First-principles data

NaDyO2 (I41/amd) / r2SCAN+rVV10 / splitting between the lowest and next conduction bands at the conduction band minimum 0.03 eV / smallest energy separation to the next band among states near the valence band maximum 0.00 eV / hole effective mass in the lightest direction 0.66 mₑ / highest hole effective mass in any crystal direction 38.35 mₑ / energy separation between the VBM and the opposite-spin valence band edge 0.00 eV / splitting between the top two valence bands at the VBM 0.00 eV
Cs2PrTe2I (P-3m1) / r2SCAN+rVV10 / splitting between the lowest and next conduction bands at the conduction band minimum 1.75 eV / smallest energy separation to the next band among states near the valence band maximum 0.00 eV / hole effective mass in the lightest direction 0.50 mₑ / energy separation between the VBM and the opposite-spin valence band edge 0.00 eV / splitting between the top two valence bands at the VBM 0.00 eV
gallium trichloride (P21/c) / r2SCAN / splitting between the lowest and next conduction bands at the conduction band minimum 0.31 eV / smallest energy separation to the next band among states near the valence band maximum 0.00 eV / hole effective mass in the lightest direction 2.15 mₑ / highest hole effective mass in any crystal direction 13.93 mₑ / energy separation between the VBM and the opposite-spin valence band edge 0.00 eV / splitting between the top two valence bands at the VBM 0.06 eV
silicon carbide (P63) / r2SCAN / splitting between the lowest and next conduction bands at the conduction band minimum 1.25 eV / smallest energy separation to the next band among states near the valence band maximum 0.20 eV / hole effective mass in the lightest direction 0.32 mₑ / highest hole effective mass in any crystal direction 1.48 mₑ / energy separation between the VBM and the opposite-spin valence band edge 0.00 eV / splitting between the top two valence bands at the VBM 0.29 eV; vs expt.: SiC (4H, P63mc): hole mass 1 m_e (density-of-states)